Calculated properties

r²SCAN+rVV10 predicts that a polar o-phase (Pca21) ZrO2 (100) film with 6 layers of metal ions and vacuum on both sides (polar axis c, 1×2 cell, bare, doped with 1 Ce for Zr per 51 Å² cell, dopants in the outermost cation layer) (remark: this method missed its lab check; the doped film is only metastable with the dopants in the middle) has a Ce dopant segregation energy referenced to the mid-film position, negative for favorable segregation of -0.704 eV per Ce.
r²SCAN+rVV10 predicts that the reaction O-H* + BCl3 → O-BCl2* + HCl (first ligand exchange) on α-cristobalite SiO2(101) terminated by 4.9 non-geminal single silanol groups per nm² (1.63 nm² cell) (remark: this method missed its lab check on barriers; a lower path may exist; other bonds change too) has an E_a from the adsorbed state of 0.35 eV and an energetic span of the reaction path, desorption included (largest rise from any state to a later one) of 0.45 eV.
DD-PBE0 on HSE06 geometries predicts that an Al–Cu defect pair (Al_Hf–Cu_i) in monoclinic HfO2 (charge -1, spin 1/2, about C1 symmetry, nucleus: O with 4 Hf at 2.08 to 2.29 Å, 2.47 Å from the atom with the most spin) (remark: this charge is never the stable one) has a ¹⁷O A_iso of -38.4 MHz, an axial component of the ¹⁷O hyperfine tensor, (A∥ − A_iso)/2 of -8.73 MHz, a quadrupolar coupling constant χ of oxygen-17 of -0.83 MHz and a N↑ − N↓ in the atom's Voronoi cell of 0.069 electrons.
r²SCAN on r²SCAN+rVV10 geometries gives a surface Cu atom (bonded to 9 Cu, and to Bi of the adsorbate; level with the adsorbate-free surface's top heavy atom; one of 3 alike) beside reacted BiCl3 (split into Bi (on Cu) and 3 × Cl (on Cu)) on bare Cu(111) surface (coverage 1.14 per nm²) (remark: other products may be lower) a net Bader charge of the copper atom in the ground state of -0.09 e and a net Bader charge of the core-ionized copper atom, core-hole charge included of 0.42 e.
transition-state theory on RPBE with PBEsol's prefactor predicts that the Ni monomer at an A step (square microfacet) on Pt(111) (remark: the same calculation in r2SCAN+rVV10 missed its lab check on barriers) has a rate constant k(25 °C) per path for descent of the step by hopping of 370000 s⁻¹, a rate constant k(100 °C) per path for descent of the step by hopping of 9.1e+06 s⁻¹, a rate constant k(250 °C) per path for descent of the step by hopping of 3.5e+08 s⁻¹ and a rate constant k(400 °C) per path for descent of the step by hopping of 2.7e+09 s⁻¹.
r²SCAN+rVV10 + harmonic transition-state theory on rescaled r²SCAN geometries and vibrations predicts that Ar migration by the interstitial mechanism in IrO2 (P42/mnm) (in the slowest direction, within the (001) plane) (remark: not checked against measurements; the small cell strains the saddle, raising its energy; most of the impurity would be trapped at vacancies, so a measured diffusivity would be lower) has a common logarithm of the diffusion constant in m² s⁻¹ at 100 °C of -44.6, a common logarithm of the diffusion constant in m² s⁻¹ at 400 °C of -27.5, a common logarithm of the diffusion constant in m² s⁻¹ at 800 °C of -19.6, a diffusion E_a (local Arrhenius slope, 400 °C) of 2.85 eV and a log₁₀[D₀/(m² s⁻¹)] at 400 °C of -6.2.
RPBE//rev-vdW-DF2 gives CH3 adsorbed on Al-terminated RuAl(100) precovered with 2.5 Me-amd per nm² (1.61 nm² cell, Me-amd: N,N'-dimethylacetamidinate) (remark: the same calculation in rev-vdW-DF2 missed its lab check on clean surfaces) a binding energy to the surface (negative if bound) of -1.71 eV.
r²SCAN with semicore states predicts that an O atom (bonded to 1 In, 1 Ga and 1 Zn at 1.82 to 2.21 Å) in amorphous In-Ga-Zn oxide (In:Ga:Zn = 1:3:6) (defect-free, quenched sample 6) (remark: such values missed their lab check; a learned potential made the glass) has a C_Q (e²qQ/h) of ¹⁷O of 3.62 MHz.
CCSD(T)//ωB97X-D3(BJ) gives the gas-phase insertion reaction of SiHCl with In(CH3)3 giving In(SiHClCH3)(CH3)2 an enthalpy change from reactants to products at 298 K of -231.2 kJ/mol.
ωB97M-V//ωB97X-D3(BJ) gives the gas-phase reaction GeCl2I2 + HI → GeClI3 + HCl (remark: this method missed its lab check on activation energies) an activation enthalpy at 298 K relative to the separated reactants on the singlet surface of 138.8 kJ/mol.
r²SCAN+rVV10 predicts that the band of the bend of H bonded to two Si (one mode per cell) at the reacting site after the step SiH2Cl* → SiH* + HCl(g) (at two bonded surface atoms (Si-SiH2Cl and Si-H)) on otherwise H-terminated Si(110) (1.3 nm² cell) (remark: not checked against measurements; the product may have lower forms) has an integrated IR absorption intensity per cell, polarised along the surface normal of 2.0 km/mol.
r2SCAN meta-GGA predicts that InSb:Be (F-43m, N_Be = 4.5×10²⁰ cm⁻³, 3.12% of In sites) (periodic array of neutral dopants, at the undoped r2SCAN+rVV10 lattice) (remark: the same calculation in HSE06 missed its lab check) has a SOC-induced change in optical effective mass (undoped host, rigid bands, same hole concentration) of 25 %.
r²SCAN with half a core hole predicts that an O atom (neighbours Ga at 1.90 Å (which has 4 O), Zn at 2.10 Å (4 O), In at 2.22 Å (5 O), In at 2.26 Å (6 O); 2.76 Å from the defect) at an O vacancy (charge +2; the missing O was bonded to 2 In, 1 Ga and 1 Zn; nearest metals Zn at 2.2 Å, In at 2.3 Å, In at 2.3 Å, Ga at 2.9 Å and Ga at 3.2 Å) in amorphous phase of In-Ga-Zn-O with 1:3:2 cation stoichiometry (1 eV broadening, energy scale calibrated to ZnO's measured peak) (remark: not checked against measurements; a learned potential made the glass) has a peak absorption cross section at the oxygen K edge (1st peak out of 4) of 1.09 Mb, an O K-edge XAS peak cross-section (peak 2 of 4) of 1.22 Mb, a photoabsorption cross-section σ at the 3rd of 4 O K-edge peaks of 0.62 Mb and a σ_abs at the 4th of 4 O K-edge maxima of 0.51 Mb.
r2SCAN meta-GGA gives Ru on Hf's site in a stack of amorphous HfO2 between Ru(0001) electrodes (8.5 Å from the electrode's outer plane at interface 1, in the amorphous HfO2, at a site bonded to 7 O, 10.5×10¹³ per cm²) (remark: one site in one model) a defect charge state with E_F aligned to the electrode Fermi level of -1 e, a defect-to-electrode electron transfer (Bader charge analysis) of -0.38, a charge state of the Ru atom by Bader charge partitioning of 1.50 e and a Ru–O bond length, the shortest bond of the Ru atom of 2.000 Å.
HSE06 on r²SCAN geometries predicts that a Ga atom (bonded to 4 O; to 5 O without the defect; 2.13 Å from the defect) at an O vacancy (charge +2; the missing O was bonded to 2 In, 1 Ga and 1 Zn; nearest metals Ga at 2.1 Å, In at 2.3 Å, Zn at 2.6 Å, In at 3.1 Å and Zn at 3.3 Å) in amorphous phase of In-Ga-Zn-O with 1:2:1 cation stoichiometry (remark: such values missed their lab check; a learned potential made the glass) has a ⁷¹Ga quadrupolar coupling constant C_Q of -19.2 MHz.
HSE06 hybrid DFT predicts that N on O's site next to Sn on In's site in InGaZnO4 (P2/m) (with its cations ordered, on the In site with 6 O neighbours at a mean 2.19 Å and the O site with 1 Ga + 3 In neighbours at a mean 2.15 Å, net spin 1 μB at charge +1 and 0 μB at charge 0) (remark: the pair isn't bound at some charges; such barriers missed their lab check, and real ones can be far lower) has an electron capture barrier E_b (classical, CCD, initial charge state q = +1) of 0.20 eV, an E_b (Marcus), electron capture, q = +1 of 0.27 eV, a classical activation energy for hole capture at charge 0, from the CC diagram of 0.00 eV and a ΔE_b for h⁺ capture (Marcus), initial charge state 0 of 0.00 eV.